1. I41/amd GdVO4(100) on Fm-3m PbTe(110): r2SCAN+rVV10 ideal work of separation 0.74 J/m², shortest nearest-neighbour distance across the interface 2.39 Å, interface dipole 0.09 eV
2. TbN(100)/AlAsO4(01-12) stack: r2SCAN+rVV10 with HSE06 band edges (remark: 4f levels left out) valence band discontinuity ΔEv (positive if higher in TbN) 3.69 eV, conduction band discontinuity ΔEc (positive if higher in TbN) -1.82 eV
3. film of largely disordered Mg3Ni on a-ZrO2, with 2 O/nm² at the interface: DFT-r2SCAN (remark: a learned potential made the glass) workfunction of the detached gate metal 3.728 eV, unrelaxed work of separation 3.512 J/m²
4. HgI2(001)/LiTa3O8(010) interface: r2SCAN+rVV10 ideal work of separation 0.25 J/m², shortest nearest-neighbour distance across the interface 2.77 Å, interface dipole -1.28 eV
5. La0.5Bi0.5InO3/PbHfO3 interface, (001) orientation, at the in-plane lattice constant of SrZr0.75Ge0.25O3: a dielectric-dependent hybrid+SOC (remark: this method failed a lab check: barrier for electrons) conduction band discontinuity ΔEc (positive if higher in PbHfO3) -0.476 eV
6. MgO(100)/SrTiO3(100) interface: r2SCAN+rVV10 work of separation W_sep 1.06 J/m², smallest atom-to-atom distance between the two slabs 2.06 Å, interface dipole -1.02 eV
7. a-GaNbO4/GaN gate stack: r2SCAN with hybrid band edges (remark: a learned potential made the glass) hole injection barrier 1.312 eV
8. LaAlO3(10−14) (rhombohedral perovskite structure) with a Pd(111) overlayer: r2SCAN+rVV10 with HSE06 band edges ΦBn 2.17 eV
9. Pm-3m TmAu(111) on I41/amd Mo2N(001): r2SCAN+rVV10 ideal work of separation 2.96 J/m², shortest nearest-neighbour distance across the interface 2.27 Å, V_CPD -0.06 eV
10. Pd4S(100)/CaNb2O6(100) interface: r2SCAN+rVV10 (remark: this method failed a lab check: work of separation) ideal work of separation 1.24 J/m²
11. NiO(100)/PbSe(100) stack: r2SCAN+rVV10 with HSE06 band edges valence band discontinuity ΔEv (positive if higher in NiO) -1.03 eV
12. NbGa3/6H-SiC(000-1) contact: DFT-r2SCAN interfacial energy per unit area (γ_int) 1.54 J/m²
13. PdCoO2(01-15)/GaGeTe(0001) interface: r2SCAN+rVV10 shortest nearest-neighbour distance across the interface 2.53 Å, interface dipole -0.12 eV
14. two-layer TaTe4Cl slab: r2SCAN+rVV10 (remark: this method failed a lab check: work of separation) W_sep 0.317 J/m²
15. ThIr5(10-10)/InGaN2(010) [wurtzite (10-10)] interface: r2SCAN+rVV10 shortest nearest-neighbour distance across the interface 2.29 Å, interface dipole -1.01 eV
16. BaZrO3/PbHfO3 interface, (001) orientation, at the in-plane lattice constant of PbHfO3: a dielectric-dependent hybrid+SOC valence band discontinuity ΔEv (positive if higher in BaZrO3) -1.063 eV, calculated energy gap of BaZrO3 5.282 eV, calculated energy gap of PbHfO3 3.484 eV